{"formula": "GeScSbS4", "sg": "I-4m2, tetragonal", "xc": "SevenNet-l3i5 (machine-learned potential)", "min. optical phonon freq. at Γ (imag. as negative) [cm^-1]": -164.9}
{"formula": "Li2MgTa2O7", "sg": "I4/mmm", "xc": "SevenNet-l3i5+D3(BJ) (machine-learned potential)", "min. optical phonon freq. at Γ (imag. as negative) [cm^-1]": -238.8}
{"formula": "In3GaSb4", "sg": "P-43m, cubic", "xc": "revPBE+D3", "remark": "doubtful", "min. optical phonon freq. at Γ (imag. as negative) [cm^-1]": 38.88}
{"formula": "PbZrO3", "sg": "Amm2, orthorhombic", "case": "-3% equibiaxial strain in (100)", "xc": "DFT-PBEsol", "min. optical phonon freq. at Γ (imag. as negative) [cm^-1]": -121.5}
{"formula": "AgCl", "sg": "P6_3mc, hexagonal", "xc": "DFT-PBEsol", "min. optical phonon freq. at Γ (imag. as negative) [cm^-1]": 14.36}
{"formula": "LiBSiO4", "sg": "I-4, tetragonal", "xc": "DFT-r2SCAN", "min. optical phonon freq. at Γ (imag. as negative) [cm^-1]": 272.4, "⟨ε∞⟩": 2.609, "directionally averaged long-wavelength refractive index": 1.615, "ne − no": 0.011}
{"formula": "Pd2MgNiO4", "sg": "C2/m, monoclinic", "xc": "PET-OMat-S (machine-learned potential)", "min. optical phonon freq. at Γ (imag. as negative) [cm^-1]": 102.7}
{"formula": "GeS2", "case": "2D slab, in-plane εxx = εyy = +1.6%", "xc": "SevenNet-l3i5 (machine-learned potential)", "min. optical phonon freq. at Γ (imag. as negative) [cm^-1]": 117.4}